Calculations on a surface Zn atom (bonded to 4 O; 1.3 Å below the adsorbate-free surface's top heavy atom; one of 3 alike) beside reacted AlEt3 (split into C4H10Al (on O) and C2H5 (on Zn)) on hydroxylated wurtzite ZnO(0001) (5.6 bridging OH/nm²) (adsorption density 0.92 nm⁻²) with HSE06 ΔSCF on r2SCAN+rVV10 geometries (remark: its lab check passed, but had no case like this; the slab has an unscreened polarization field; the slab's own field lowers the top's lines by roughly 0.2 eV against the substrate's; other products may be lower) yield an E_B(Zn 2p3/2) − E_B(substrate Zn 2p3/2) of 0.43 eV.